First-principles data

Crystal	Space group	Method	Shear modulus [GPa]	Young's modulus [GPa]
Cs2Ge2O3	I213	r²SCAN+rVV10	19	49
Hf₃TaN₂	P3̄m1	r²SCAN	146	359